First-principles data

HSE predicts that the (100) surface of Sc5GeTe4 (I4/m) (9.1 Å film) has an E_vac − EF of 3.17 eV.
GGA-PBEsol predicts that BaO6Cl2(010) surface (Fdd2) (10.0 Å thick film) has a calculated minimum direct band gap of 5.137 eV.
BEEF-vdW gives Co5FeZr6(010) surface (Cmmm) (20.0 Å thick film) an electronic density of states near the Fermi level (within about 0.2 eV) of 0.733 states/eV per atom, a spin polarisation near the Fermi level of 28.72 % and a largest atomic spin magnetic moment of 1.114 μB.
HSE predicts that a substitutional Ga impurity at the Ta site in wolframite-type scandium tantalate (substitution level 1/4) has a cell parameter a of 4.769 Å, a b lattice parameter of 5.700 Å, a lattice parameter c of 5.125 Å, a doped-site bond distance d_avg, averaged over the 6 nearest neighbours of 1.980 Å and a lattice volume change on a per-atom basis of -0.063 %.
GGA-PBEsol predicts that In5NiCo4 (P4/mmm) has a magnetic moment per atom of 0.18 μB/atom.
r2SCAN+D3(BJ) predicts that a neutral Hg antisite on the Rb site in Hg2PdRb2Cl8 (C2/m) (26-atom simulation cell) (remark: doubtful) has a calculated max. energy gap near EF of 0.584 eV.
HSE gives AlZnSbTe(11-20) surface (R3m) (8.7 Å thick film) a calculated minimum direct band gap of 2.350 eV.
GGA-PBEsol gives a neutral vacancy on the N sublattice in MnMg3N3 (P-3) (42-atom simulation cell) a net spin magnetic moment per cell of 1 μB and a largest atomic spin magnetic moment of 1.510 μB.
optB88-vdW predicts that a two-dimensional crystal of Pt2HfS6 (R-3) (2L) has a conduction band minimum below the vacuum level of 4.82 eV.
r²SCAN gives Sn3Ge2Si7 (Cm) (remark: doubtful: it includes the strain energy of another functional's geometry) an E_form of 0.11 eV atom⁻¹.
r²SCAN gives Zr substituting for Nb in Nb3Te4 (P63/m) (1 in 12) a cell parameter a of 10.89 Å, a lattice parameter c of 3.688 Å, a doped-site bond distance d_avg, averaged over the 8 nearest neighbours of 3.008 Å and a lattice volume change on a per-atom basis of 1.818 %.
r2SCAN+D3(BJ) gives ScSbTe (I4/mmm) a calculated bandgap energy of 0.00 eV.
GFN1-xTB (tight binding) gives SnGe4CSi2 (P1) a volume of 20.6 Å3/atom.
rev-vdW-DF2 gives a thin (11-20)-oriented layer of AgPt2 (thickness ≈ 12 Å, indexed as {110} in the underlying cubic cell) an electronic density of states near the Fermi level (within about 0.2 eV) of 1.148 states/eV per atom.
SCAN gives a neutral Na antisite on the Sc site in ScNaCs2H6 (Fm-3m) (supercell size: 40 atoms, reference: pure elements) (remark: doubtful: it includes the strain energy of another functional's geometry) an E_f of 6.16 eV.
r²SCAN predicts that a neutral vacancy on the Nb sublattice (site 2 of 3) in Nb3Ta2C2N3 (P3m1) (40-atom simulation cell) has an average nearest-neighbor outward relaxation at the defect site of 0.114 Å and a greatest distance moved by any host atom of 0.158 Å.
PET-OMat-S (machine-learned potential) predicts that the (0001) surface of Co (P6/mmm) (3.2 Å film) has a surface energy of 2.31 J/m^2. Experiment gives Co (Fm-3m) a mean surface energy of 2.282 J/m² (high temperature, near melting point).
r²SCAN predicts that a substitutional Sb impurity at the Ge site in Al3PtMg3Ge2 (P-62m) (substitution level 1/6) has an electronic density of states near the Fermi level (within about 0.4 eV) of 0.148 states/eV per atom.
optPBE-vdW gives the (11-20) surface of MgSc4PdCu2 (R-3m) (11.7 Å film) (remark: doubtful: it includes the strain energy of another functional's geometry) a surface energy of 1.23 J/m^2.
PBEsol+D3(BJ) predicts that a substitutional Si impurity at the Al site (next to 2 As and 2 Sb) in ordered In0.2Al0.8As0.6Sb0.4 (C2) (substitution level 1/12) has a calculated max. energy gap near EF of 0.918 eV and a calculated HOMO-LUMO energy gap ΔEHL of 0.000 eV.
r²SCAN predicts that Zr3Pd12In (P4/mmm) has a cell parameter a of 3.999 Å and a lattice parameter c of 15.98 Å.
r2SCAN+SOC gives Hf4Zr4Mo3WIr4 (P-43m) a volume of 17.7 Å3/atom.
vdW-DF-cx predicts that Mo4WCr7V2Ta2 (I-42m) has a calculated bandgap energy of 0.00 eV.
MACE-MPA-0 (machine-learned potential) gives a substitutional Cd impurity at the Al site (7-fold site) in Al5Zn2Sr (Immm) (substitution level 1/20) a ΔE_sub of 0.10 eV.